{"formula": "ordered Sc0.75In0.25N", "sg": "C2/c, no. 15", "xc": "DFT-PBE", "remark": "doubtful: it includes the strain energy of another functional's geometry", "energy relative to the C2/m order with 46% unlike pairs [meV/atom]": -11.09}